Cs2CaVBr6 (R-3m) was studied in r2SCAN+U+rVV10, where its net magnetic moment equals 0.0 μB per atom. Within r2SCAN+rVV10, La5GaBi2 (Pbam) is found to have a net magnetic moment of 0.4 μB per atom. Within r2SCAN+U+rVV10, Rb6MnI8 (R-3) is found to have a net magnetic moment of 0.3 μB per atom. Ba2Cu2PtO6 (Cm) was studied in r2SCAN+U, where its net magnetic moment equals 0.0 μB per atom. Within r²SCAN, HfCo5 (P6/mmm) is found to have a net magnetic moment of 1.3 μB per atom. Ca2AgF6 (P-1) was studied in r²SCAN, where its net magnetic moment equals 0.1 μB per atom. Within r2SCAN+U, Li2Ni3RhO8 (C2/m) is found to have a net magnetic moment of 0.0 μB per atom. FrNiAlF6 (Imma) was studied in r2SCAN+U, where its net magnetic moment equals 0.0 μB per atom.